{"compound": "Ba3Se2Te", "space_group": "P-3m1, trigonal", "method": "PET-OMat-S+D3(BJ) (machine-learned potential)", "ΔE_f [eV atom⁻¹]": -1.97}
{"compound": "Mg6In2N", "space_group": "Fm-3m", "method": "MS0", "ΔE_f [eV atom⁻¹]": -0.30}
{"compound": "frankdicksonite (BaF2)", "system": "C2/m before relaxation", "lab value": "formation enthalpy = -287 kcal/mol (fluorite type, 298 K)", "method": "LDA", "ΔE_f [eV atom⁻¹]": -4.14}
{"compound": "VRh2Ni", "space_group": "P4/mmm", "method": "PBEsol", "ΔE_f [eV atom⁻¹]": -0.34}
{"compound": "In2SeBr6", "space_group": "I4/m, tetragonal", "method": "HSE06", "ΔE_f [eV atom⁻¹]": -0.44}
{"compound": "Ni3Ti2", "space_group": "C2/m, monoclinic", "method": "PBEsol", "ΔE_f [eV atom⁻¹]": -0.39}
{"compound": "NaO3", "space_group": "Imm2", "method": "MS0", "remark": "doubtful: it includes the strain energy of another functional's geometry", "ΔE_f [eV atom⁻¹]": -0.61}
{"compound": "Zn3AuSr", "space_group": "I4mm, tetragonal", "method": "vdW-DF2", "ΔE_f [eV atom⁻¹]": -0.51}